Calculated properties

## Σ99 (771)[1-10] symmetric tilt grain boundary in diamond-cubic Si
r2SCAN results
remark: not checked against measurements; a lower structure may exist; may depend on the cell's size
work of separation into two free surfaces: 2.99 J m-2

## interstitial H at the coincidence interface of Al-terminated θ-CuAl2(001) with TiN(001), one solute atom per 0.72 nm², matched at 1:4 surface cells, rotated by 0°, TiN strained by 0.3% and 0.3%
PBEsol results
remark: not checked against measurements; an idealized interface, with no sites tried inside the TiN
segregation energy for the energetically preferred site, interstitial solute in bulk CuAl2 as reference (negative = stable segregation): -0.51 eV

## gaseous NiCp2, name: bis(cyclopentadienyl)nickel
r2SCAN-D4//ωB97X-D3(BJ) results
remark: the singlet is spin-contaminated, so the true gap is probably about twice this
electronic energy difference (singlet minus triplet): 0.35 eV

## anatase-phase TiO2 in which tin replaces 2 of the titanium atoms in 8 formula units, one quasirandom arrangement, vanishing stress tensor, sp. gr. C2/m, ideal anatase crystal axes labeled so that a ≤ b
r2SCAN+rVV10 results
remark: this method missed its lab check
wavenumber of the soft transverse optical phonon polarised along a: 135 cm-1
ω_soft (E ∥ b): 57 cm-1
wavenumber of the soft transverse optical phonon polarised along c: 318 cm-1
ratio of the soft-mode dielectric strength to the ionic permittivity along a: 0.53
relative weight of the soft mode in the phonon part of the permittivity (E ∥ b): 0.13
relative contribution of the soft mode to the lattice dielectric constant along c: 0.41

## Mo (Im-3m), (322) surface, unreconstructed, vicinal to (211)
PBEsol results
remark: not checked against measurements
γ_surf: 3.39 J m-2
experiment: Mo (bcc, Im-3m): mean surface energy 2.2 J/m²

## single Au adatom on free-standing pristine monolayer 1H-WSe2 under 4% biaxial tensile strain
RPBE on r2SCAN+rVV10 geometries results
remark: the same calculation in r2SCAN+rVV10 missed its lab check
depth of the deepest binding site below the free-atom energy (positive if bound): 0.27 eV
relative energy of the permeation transition state (reference: isolated atom): 2.37 eV

## bond-breaking step that turns adsorbed CH3OH into adsorbed CH2OH plus hydrogen adatom on Co/Si-terminated CoSi(100)
harmonic transition-state theory on rev-vdW-DF2 results
remark: this method missed its lab check on barriers
lg(k_fwd/s⁻¹) at 200 °C: 4.1
lg(k_fwd/s⁻¹) at 300 °C: 5.6
lg(k_fwd/s⁻¹) at 400 °C: 6.7
log10 of the reverse rate constant in s⁻¹ at 300 °C, per site at unit coverages: 9.1
log10 γ at 300 °C, γ = reaction probability per gas-surface collision: -3.9

## aqueous cleavage of the Si-F bond of Si(OSiH3)(OH)2-F (a cluster model of fluorinated SiO2) by acid hydrolysis with H3O⁺, 3 extra explicit H2O, [etchant] = 1 M, associative alternative to the lowest pathway found
ωB97M-V/C-PCM//B3LYP-D4 results
remark: this method missed its lab check; probably too high, as the hydronium must stay beside the bond
activation free energy at 25 °C (largest rise from the reactants or any earlier minimum): 113.7 kJ/mol

## Si4O5N2 film on the Si(001) substrate, O atom (bonded to 2 Si at 1.62 to 1.68 Å with an angle of 124°; 0.2 Å into the Si from the interface) in a stack
HSE06 results
remark: one small model of the interface
oxygen partial atomic charge (IAO scheme, ground state): -0.91 e

## clean Ru(0001), Ti atom (in I3Ti; bonded to 3 I, and to 3 Ru of the surface) of reacted TiI4 (split into I3Ti (on Ru) and I (on Ru)), adsorbed at an areal density of 0.99/nm²
r2SCAN on r2SCAN+rVV10 geometries results
remark: other products may be lower
Bader atomic charge q(Ti) in the electronic ground state: 1.26 e
Ti Bader charge (core-hole state, incl. hole charge): 0.91 e
increase in the adsorbate's Bader electron population with the core hole (an overestimate of the charge transfer): 1.25

## the reaction SiCl2OCH(CH3)2* → SiClOCH(CH3)2* + Cl* on Si-terminated C49-TiSi2(021) (axes a < c < b)
rev-vdW-DF2 results
remark: this method missed its lab check; the barrier may be too low, as DFT didn't follow the whole path
activation barrier relative to the adsorbed reactant: 0.34 eV

## (CH3)2NNH2* → N(CH3)2* + NH2* on Cu(111)
r2SCAN+rVV10//rev-vdW-DF2 results
remark: the same calculation in rev-vdW-DF2 missed its lab check
activation barrier relative to the adsorbed reactant: 0.86 eV
TS energy vs. gas-phase reactant: -0.32 eV

## baddeleyite-type HfO2, Cu at an interstitial site, μ_tot(q = +1) = 0 μB, μ_tot(q = 0) = 1 μB
HSE06 results
remark: one charge is never the lowest (negative U); the host also self-traps holes; such values missed their lab check
luminescence band width at 0 K for capture of a hole by the defect with charge 0: 0.54 eV

## low-density amorphous InGaZnO4 (5.53 g/cm³), Ga atom (bonded to 5 O; 2.61 Å from the defect) at interstitial H (charge +1; as a hydroxyl; nearest metals Zn at 2.4 Å, Ga at 2.6 Å, Ga at 2.6 Å, In at 3.1 Å and Zn at 3.2 Å)
LAK on r2SCAN geometries results
remark: such values missed their lab check; a learned potential made the glass
⁷¹Ga quadrupole coupling constant (C_Q): 17.2 MHz

## β-Si3N4(0001) with 6.0 OH and 6.0 NH per nm², carrying the product of O-H* + Ru(EtCp)2 → O-Ru(EtCp)* + EtCpH, H2 adsorbed, simulation cell cross-section 1.50 nm²
r2SCAN+rVV10 results
remark: not checked against measurements; includes a rearrangement of the surface; the slab has a lower form
adsorption energy for molecular (undissociated) adsorption, negative if favourable: -0.45 eV

## 4H-SiC, complex formed by N at an interstitial site and a Ti-for-Si substitution, 4H polytype, charge -1, Cs symmetry, local vibrational mode: the 2nd highest of 4, an asymmetric Si-N-Ti stretch
r2SCAN results
KE(defect N)/KE(mode): 0.44
kinetic energy distribution (KED) fraction for one carbon atom 1.38 Å from the defect's nitrogen: 0.32
kinetic energy distribution (KED) fraction for one silicon atom 1.62 Å from the defect's nitrogen: 0.13
angle of the mode eigenvector to the crystallographic c axis at the defect's nitrogen atom: 54 degrees